{"formula": "bare TiN(100) versus amorphous SiO2 with 4.1 OH per nm²", "case": "initial uptake of dicarbonyl(methylcyclopentadienyl)(nitrosyl)molybdenum after the inhibitor butanethiol (100 Pa; a full layer wherever it stays), precursor at 10 Pa", "xc": "transition-state theory on optB88-vdW//r2SCAN+rVV10 (no better than guessing on published processes)", "remark": "r2SCAN+rVV10 missed its lab check on sticking probabilities; first steps on ideal surfaces, not a film's selectivity; one patch of a glass that a learned potential made; the limits are for a further step that takes 1 s or no time; the slab has a lower form; this approach missed its lab check on selectivity; uptake on TiN(100) may be too low", "lower bound on log₁₀(r_TiN(100)/r_SiO2) at 150 °C": -53.6, "upper limit of log10 of the uptake rate on TiN(100) over that on SiO2 at 150 °C": -42.5}